{"compound": "V₂NiRh", "space_group": "P4/mmm", "method": "DFT-r2SCAN", "states at the Fermi level per eV per atom of its element (V 3d)": 1.22, "states at the Fermi level per eV per atom of its element (Ni 3d)": 0.48, "states at the Fermi level per eV per atom of its element (Rh 4d)": 0.34}
{"compound": "CuAgZn₂", "space_group": "P4/mmm", "method": "DFT-r2SCAN", "states at the Fermi level per eV per atom of its element (Cu 3d)": 0.061, "states at the Fermi level per eV per atom of its element (Ag 4d)": 0.033, "states at the Fermi level per eV per atom of its element (Zn 3d)": 0.005}
{"compound": "PdIn₃", "space_group": "Pnma", "method": "DFT-r2SCAN", "states at the Fermi level per eV per atom of its element (Pd 4d)": 0.17, "states at the Fermi level per eV per atom of its element (In 5s)": 0.11, "states at the Fermi level per eV per atom of its element (In 5p)": 0.22}
{"compound": "La₃Ga₄Ge₂", "space_group": "C2/m", "method": "DFT-r2SCAN", "states at the Fermi level per eV per atom of its element (La 5d)": 0.59, "states at the Fermi level per eV per atom of its element (La 4f)": 0.066, "states at the Fermi level per eV per atom of its element (Ga 4s)": 0.013, "states at the Fermi level per eV per atom of its element (Ga 4p)": 0.15, "states at the Fermi level per eV per atom of its element (Ge 4s)": 0.011, "states at the Fermi level per eV per atom of its element (Ge 4p)": 0.096}